Computed values

r²SCAN+SOC predicts that ordered Zr2As0.5P0.5 (Imma, #74) has a mean density of states in a window of roughly ±0.4 eV centred on EF of 0.550 states/eV per atom and a formation energy referenced to the P4/nmm phases of Zr2As and Zr2P of 6.531 meV atom⁻¹.
AM05 gives GeC (Ama2) a mean density of states in a window of roughly ±0.4 eV centred on EF of 0.243 states/eV per atom.
r²SCAN+rVV10 gives Mg4Au4Al3Ga (P-43m) a mean density of states in a window of roughly ±0.4 eV centred on EF of 0.371 states/eV per atom.
DFT (PBEsol) gives CuGe2Sb3 (Cm) a mean density of states in a window of roughly ±0.4 eV centred on EF of 0.204 states/eV per atom and a Γ-point frequency of the computational cell's topmost phonon branch of 230.4 cm^-1.
HSE06 hybrid DFT predicts that WZnAl2 (Fmmm, #69) has a mean density of states in a window of roughly ±0.4 eV centred on EF of 0.057 states/eV per atom.
r²SCAN+D3(BJ) predicts that RuSn2 (I4/mcm, #140) has a mean density of states in a window of roughly ±0.4 eV centred on EF of 0.608 states/eV per atom.
DFT (PBEsol) gives PdAu2Cu9 (P-3m1) a mean density of states in a window of roughly ±0.4 eV centred on EF of 0.274 states/eV per atom, a Voigt–Reuss–Hill shear modulus of 64.94 GPa, a Young's modulus (Voigt–Reuss–Hill average) of 173.3 GPa, a C11 of 281.9 GPa, a C12 of 131.4 GPa and a C13 of 111.3 GPa.
DFT-LDA gives ScTiRh4Ge4 (Cmmm, #65) a mean density of states in a window of roughly ±0.4 eV centred on EF of 0.606 states/eV per atom.
DFT (PBEsol) gives NiPdZn2As2 (P-4m2, #115) a mean density of states in a window of roughly ±0.4 eV centred on EF of 0.319 states/eV per atom and a Γ-point frequency of the computational cell's topmost phonon branch of 239.4 cm^-1.
DFT-LDA gives TaVIr6Al4 (I4/mmm) a mean density of states in a window of roughly ±0.4 eV centred on EF of 0.368 states/eV per atom.
HSE03 predicts that CrAu3 (Pm-3m, #221) (remark: not the ground state) has a mean density of states in a window of roughly ±0.4 eV centred on EF of 0.338 states/eV per atom and a highest spin moment of any atom of 4.231 Bohr magnetons.
DFT-LDA predicts that SrGaB2S3O3 (P1, #1) has a mean density of states in a window of roughly ±0.4 eV centred on EF of 0.161 states/eV per atom.
DFT (PBEsol) gives InNiO2 (C2/m, #12) a mean density of states in a window of roughly ±0.4 eV centred on EF of 0.530 states/eV per atom, a degree of spin polarisation around EF of 52.73 % and a Γ-point frequency of the computational cell's topmost phonon branch of 505.3 cm^-1.
DFT (PBEsol) predicts that NbAuAl (Cmcm) has a mean density of states in a window of roughly ±0.4 eV centred on EF of 0.719 states/eV per atom.
DFT-LDA predicts that Ga2Al3O8 (C2/m) has a mean density of states in a window of roughly ±0.4 eV centred on EF of 0.386 states/eV per atom.
DFT-LDA gives Hf2Pd3Ag (P4mm, #99) a mean density of states in a window of roughly ±0.4 eV centred on EF of 0.420 states/eV per atom.